Calculated properties

r2SCAN run on Ti₃Mo₂C₅ (C2/m, monoclinic) finished: bulk modulus = 303 GPa
PBEsol run on In₃Al₂GaP₆ (Cm, monoclinic) finished: bulk modulus = 76 GPa
MACE-MPA-0 (machine-learned potential) run on ordered CdSi₀.₅Ge₀.₅O₃ (R3, rhombohedral) finished: bulk modulus = 152 GPa
PBEsol run on Hf₄NiSn (P4/mcc, tetragonal) finished: bulk modulus = 127 GPa
PBEsol run on W8Mo (I4/mmm) finished: bulk modulus = 319 GPa
PET-OMat-S (machine-learned potential) run on FePtNi6 (P-6m2) finished: bulk modulus = 188 GPa
SevenNet-0 (machine-learned potential) run on Ru₂CoCuAl₂ (P4/mmm, tetragonal) finished: bulk modulus = 212 GPa
PBEsol run on Sc₂Zr₃C₄ (C2/m, monoclinic) finished: bulk modulus = 160 GPa
PET-MAD-S 1.6 (machine-learned potential) run on InAl5Sb5As (Pm) finished: bulk modulus = 52 GPa
PBEsol run on Pb₂CdSe₂Te (Immm, orthorhombic) finished: bulk modulus = 54 GPa
PBEsol run on Ti₆In₂Se (Fm3̄m, cubic) finished: bulk modulus = 109 GPa
r2SCAN run on Hf3TiZr4O4 (P3m1) finished: bulk modulus = 179 GPa
PET-OMat-S (machine-learned potential) run on Rb₃K₂CuAs₂ (R3̄m, rhombohedral) finished: bulk modulus = 16 GPa
PET-MAD-S 1.6 (machine-learned potential) run on ordered PdBiTe₀.₅Se₀.₅ (P2₁, monoclinic) finished: bulk modulus = 75 GPa
PET-OMat-S (machine-learned potential) run on Ti2V3Si4 (P21/c) finished: bulk modulus = 169 GPa
PET-OMat-S (machine-learned potential) run on La3Zn2Al (P4/mmm) finished: bulk modulus = 46 GPa
rVV10 run on Ca₆SO₂Cl₆ (P3̄1m, trigonal) finished: bulk modulus = 31 GPa
MACE-MPA-0+D3(BJ) (machine-learned potential) run on ScAgSnS₄ (Imma, orthorhombic) finished: bulk modulus = 76 GPa
MACE-MPA-0 (machine-learned potential) run on Gd₄RhIn (F4̄3m, cubic) finished: bulk modulus = 59 GPa
PBEsol run on YTaN₂ (P6₃/mmc, hexagonal) finished: bulk modulus = 264 GPa
PET-OMat-S (machine-learned potential) run on CsRbCdPb (Ama2, orthorhombic) finished: bulk modulus = 9 GPa
PBEsol run on La₃ZnAl₃Si₂ (P6̄2m, hexagonal) finished: bulk modulus = 76 GPa
PET-MAD-S 1.6 (machine-learned potential) run on CaAg₂Zn₂ (I4/mmm, tetragonal) finished: bulk modulus = 58 GPa
PBEsol run on CaIr₂RhAl₄ (R3̄m, rhombohedral) finished: bulk modulus = 100 GPa